Crystal & Space group & Case & Method & Result & expt. \\
\hline
Au1 Cu6 Zn1 & P4/mmm & on the lattice of NiCu6Zn & LDA (VWN) & density of states within about 0.2 eV of the Fermi energy 0.251 states/eV per atom & - \\
full-Heusler MnNi$_2$Sb & - & - & LDA (VWN) & density of states within about 0.2 eV of the Fermi energy 0.586 states/eV per atom; average v$_F$ 4.343 10⁵ m/s; degree of spin polarisation around E$_F$ -9.81 %; largest local magnetic moment (spin contribution) 3.470 μ_B & - \\
B2 Co3 Ga2 & Cmmm & - & DFT-r2SCAN & density of states within about 0.2 eV of the Fermi energy 0.612 states/eV per atom & - \\
Al3 Rh1 & Pm$\bar{3}$n & - & SOGGA11 & density of states within about 0.2 eV of the Fermi energy 0.178 states/eV per atom; Hill-averaged shear modulus G$_H$ 78.88 GPa; E$_{Hill}$ 195.6 GPa; second-order elastic constant C$_{11}$ 242.3 GPa; second-order elastic constant C$_{12}$ 66.89 GPa; second-order elastic constant C$_{44}$ 73.48 GPa & - \\
Ca1 Ga1 Sc1 & P6$_3$/mmc & - & N12 & density of states within about 0.2 eV of the Fermi energy 0.269 states/eV per atom & - \\
C4 Ca3 Ir1 & C2/m & - & DFT-PBEsol & density of states within about 0.2 eV of the Fermi energy 0.242 states/eV per atom; Hill-averaged shear modulus G$_H$ 32.47 GPa; E$_{Hill}$ 85.43 GPa; polycrystalline Poisson's ratio ν (Hill average) 0.316; speed of sound (longitudinal, polycrystalline) 5.024 km s⁻¹; transverse acoustic velocity v$_T$ in polycrystalline form 2.607 km s⁻¹ & - \\
AuCu3 & Pmm2 & - & DFT-r2SCAN & density of states within about 0.2 eV of the Fermi energy 0.294 states/eV per atom; average v$_F$ 8.958 10⁵ m/s & - \\
Ag1 Cu2 & Fd$\bar{3}$m & on the lattice of Cu2In & DFT-PBEsol & density of states within about 0.2 eV of the Fermi energy 0.337 states/eV per atom; orientationally averaged unscreened plasma frequency 6.646 eV; direction-averaged ρλ 9.854 10⁻¹⁶ Ω m² & - \\
Al1 Hf2 & P6$_3$/mmc & on the lattice of Nb2Al & vdW-DF-cx & density of states within about 0.2 eV of the Fermi energy 0.770 states/eV per atom & - \\
Au1 Ni1 Sr1 Zn1 & R3m & - & SCAN+rVV10 & density of states within about 0.2 eV of the Fermi energy 0.433 states/eV per atom; average v$_F$ 5.567 10⁵ m/s & - \\
S4 Se2 Ti3 & P3m1 & on the lattice of Ge3S4Se2 & r²SCAN+rVV10 & density of states within about 0.2 eV of the Fermi energy 0.170 states/eV per atom & - \\
Cd1 Cu1 La2 Si2 & P$\bar{6}$m2 & - & MS-PBEl & density of states within about 0.2 eV of the Fermi energy 0.766 states/eV per atom & - \\
WMoRhAg & Pmmm & - & GAM & density of states within about 0.2 eV of the Fermi energy 1.036 states/eV per atom; average v$_F$ 3.080 10⁵ m/s; orientationally averaged unscreened plasma frequency 4.895 eV; direction-averaged ρλ 8.430 10⁻¹⁶ Ω m² & - \\
Ni1 Si1 Zr2 & P2$_1$/m & - & DFT-HSE06 & density of states within about 0.2 eV of the Fermi energy 0.637 states/eV per atom & - \\
NiSi2 & Fm-3m & +2% biaxial strain in the (001) plane & DFT-HSE06 & density of states within about 0.2 eV of the Fermi energy 0.234 states/eV per atom; average v$_F$ 7.639 10⁵ m/s; strain-induced change in total energy 3.706 meV per atom; mean in-plane normal stress in the tension-positive convention 2.413 GPa & - \\
face-centered cubic palladium & - & +3.6% uniaxial strain along [110] & LDA (VWN) & density of states within about 0.2 eV of the Fermi energy 2.198 states/eV per atom; average v$_F$ 2.972 10⁵ m/s; orientationally averaged unscreened plasma frequency 7.374 eV; direction-averaged ρλ 4.070 10⁻¹⁶ Ω m² & unstrained Pd (Fm-3m): plasma energy 6.5 eV (crystalline, Drude fit) \\